{"compound": "InAl3P2SbAs", "space_group": "Cm, No. 8", "method": "DFT (LDA)", "remark": "doubtful: it includes the strain energy of another functional's geometry", "InAl3P2Sb2–InAl3P2As2 mixing energy (Cmm2 endmembers as reference) [meV/atom]": 10.76}